Simulation summary

6-atom Mo cluster on clean Si(100), p(2×2) asymmetric-dimer reconstruction, lowest form found, unreacted with the surface
functional: HSE06+D3(BJ)//r²SCAN+rVV10
remark: the same calculation in r2SCAN+rVV10 missed its lab check; may include a change of the surface itself; an atom lies within the surface; rests on an intact structure that is metastable against reacting with the surface; the program warned about an electronic state
island binding energy per atom with respect to well-separated adatoms (> 0 if bound): 0.87 eV
cluster binding energy per atom with respect to atoms in vacuum (> 0 if bound): 4.63 eV
dissociation energy into adsorbed 4-atom and 2-atom clusters: 0.33 eV

supported Sn_3 cluster on bare TiN(100), lowest form found, unreacted with the surface
functional: RPBE
remark: the same calculation in r2SCAN+rVV10 missed its lab check
island binding energy per atom with respect to well-separated adatoms (> 0 if bound): 0.34 eV
energy required to detach a single atom from the cluster onto the bare surface as an isolated adatom: 0.51 eV
cluster binding energy per atom with respect to atoms in vacuum (> 0 if bound): 2.44 eV

a 3-atom Mo cluster on hydroxylated monoclinic HfO2(-111), with 2.3 terminal OH and 2.3 bridging OH per nm², lowest form found, unreacted with the surface
functional: rev-vdW-DF2
remark: the same calculation in r2SCAN+rVV10 missed its lab check
island binding energy per atom with respect to well-separated adatoms (> 0 if bound): 1.91 eV
energy required to detach a single atom from the cluster onto the bare surface as an isolated adatom: 2.60 eV
formation energy per atom relative to the bulk metal: 3.03 eV
cluster binding energy per atom with respect to atoms in vacuum (> 0 if bound): 3.72 eV

adsorbed Rh6 cluster on otherwise adsorbate-free wurtzite ZnO(10-10), lowest form found, unreacted with the surface
functional: r²SCAN+rVV10
remark: this method missed its lab check; rests on an intact structure that is metastable against reacting with the surface
island binding energy per atom with respect to well-separated adatoms (> 0 if bound): 1.53 eV
energy required to detach a single atom from the cluster onto the bare surface as an isolated adatom: 1.96 eV
formation energy per atom relative to the bulk metal: 1.91 eV
cluster binding energy per atom with respect to atoms in vacuum (> 0 if bound): 3.88 eV
dissociation energy into adsorbed 4-atom and 2-atom clusters: 2.48 eV
dissociation energy into adsorbed 3-atom and 3-atom clusters: 2.19 eV

Al_3 cluster on the clean Ta-terminated θ-TaN(0001) surface, lowest form found, unreacted with the surface
functional: RPBE
remark: the same calculation in r2SCAN+rVV10 missed its lab check
island binding energy per atom with respect to well-separated adatoms (> 0 if bound): 0.33 eV
energy required to detach a single atom from the cluster onto the bare surface as an isolated adatom: 0.74 eV
formation energy per atom relative to the bulk metal: -0.63 eV
cluster binding energy per atom with respect to atoms in vacuum (> 0 if bound): 3.79 eV

a 6-atom Rh cluster on monolayer MoSe2, lowest form found, unreacted with the surface
functional: HSE06+D3(BJ)//r²SCAN+rVV10
remark: the same calculation in r2SCAN+rVV10 missed its lab check
island binding energy per atom with respect to well-separated adatoms (> 0 if bound): 0.73 eV
cluster binding energy per atom with respect to atoms in vacuum (> 0 if bound): 3.23 eV

3-atom Mo cluster on bare C54-TiSi2(001), lowest form found, unreacted with the surface
functional: GGA-PBEsol
remark: the same calculation in r2SCAN+rVV10 missed its lab check; rests on an intact structure that is metastable against reacting with the surface; the thin slab distorts; the surface is metastable, as it has a lower form
island binding energy per atom with respect to well-separated adatoms (> 0 if bound): 0.59 eV
energy required to detach a single atom from the cluster onto the bare surface as an isolated adatom: 0.93 eV
formation energy per atom relative to the bulk metal: 1.50 eV
cluster binding energy per atom with respect to atoms in vacuum (> 0 if bound): 5.62 eV

adsorbed Cu cluster of size n = 6 on Ti(0001), lowest form found, unreacted with the surface
functional: RPBE
remark: the same calculation in r2SCAN+rVV10 missed its lab check; the slab's magnetism may be an artefact
island binding energy per atom with respect to well-separated adatoms (> 0 if bound): 0.20 eV
formation energy per atom relative to the bulk metal: -0.19 eV
cluster binding energy per atom with respect to atoms in vacuum (> 0 if bound): 3.23 eV
dissociation energy into adsorbed 4-atom and 2-atom clusters: 0.24 eV
dissociation energy into adsorbed 3-atom and 3-atom clusters: 0.35 eV

a 4-atom Ir cluster on Ta(110), lowest form found, unreacted with the surface
functional: GGA-PBEsol
remark: the same calculation in r2SCAN+rVV10 missed its lab check
island binding energy per atom with respect to well-separated adatoms (> 0 if bound): -0.06 eV
energy required to detach a single atom from the cluster onto the bare surface as an isolated adatom: 0.04 eV
formation energy per atom relative to the bulk metal: -0.51 eV
cluster binding energy per atom with respect to atoms in vacuum (> 0 if bound): 8.89 eV
dissociation energy into adsorbed 2-atom and 2-atom clusters: 0.33 eV

supported Ru_4 cluster on bare RuO2(110), lowest form found, unreacted with the surface
functional: r²SCAN+rVV10
remark: this method missed its lab check; the slab's magnetism may be an artefact
island binding energy per atom with respect to well-separated adatoms (> 0 if bound): 1.38 eV
formation energy per atom relative to the bulk metal: 1.71 eV
cluster binding energy per atom with respect to atoms in vacuum (> 0 if bound): 4.97 eV

a 6-atom Rh cluster on bare β-Mo2N(001), lowest form found, unreacted with the surface
functional: GGA-PBEsol
remark: the same calculation in r2SCAN+rVV10 missed its lab check; the flat form isn't level
island binding energy per atom with respect to well-separated adatoms (> 0 if bound): 0.04 eV
energy required to detach a single atom from the cluster onto the bare surface as an isolated adatom: -0.21 eV
formation energy per atom relative to the bulk metal: 0.63 eV
cluster binding energy per atom with respect to atoms in vacuum (> 0 if bound): 6.05 eV

supported Pt_5 cluster on Ru(0001) with a quarter-monolayer (2×2) adlayer of hcp-site O, lowest form found, unreacted with the surface
functional: r²SCAN+rVV10
remark: this method missed its lab check; a larger cell may hold a lower, longer shape; rests on an intact structure that is metastable against reacting with the surface; the slab's magnetism may be an artefact
island binding energy per atom with respect to well-separated adatoms (> 0 if bound): 0.40 eV
energy required to detach a single atom from the cluster onto the bare surface as an isolated adatom: 0.53 eV
formation energy per atom relative to the bulk metal: 0.81 eV
cluster binding energy per atom with respect to atoms in vacuum (> 0 if bound): 5.30 eV
dissociation energy into adsorbed 3-atom and 2-atom clusters: 0.78 eV